Calculated properties

Compound	System	Theory	Remark	Transition-state energy referenced to the reactants at infinite separation [eV]	E_TS − E_IS, with the adsorbed state as initial state (IS) [eV]
a-SiO2 with a surface OH coverage of 4.1 per nm²	reaction [C6H4N3]* + MoO2Cl2 → Cl* + [C6H4N3]MoO2Cl at a full inhibitor layer of benzotriazole (bound by benzotriazole + OH* → C6H4N3* + H2O; 2.1 per nm²), 1.45 nm² surface unit cell	ωB97M-V//r2SCAN+rVV10	not checked against measurements; an unconfirmed saddle; one patch of a glass that a learned potential made; the slab has a lower form	0.20	1.24